| Formula | Space group | Case | Functional | Site-averaged selenium 3d5/2 XPS binding energy calculated with a core hole [eV] | Site-to-site spread in Se 3d5/2 binding energy (max − min) [eV] |
|---|---|---|---|---|---|
| Bi7Se11 | R-3m | element: Se | r²SCAN, with a core hole | 52.96 | 0.94 |